Calculated properties

r²SCAN run on CdFeO2 (I4122) (remark: doubtful: the cell and its end members may not have kept one structure) finished: energy of mixing from FeO and CdO in the P42/mmc structure = -61.05 meV/atom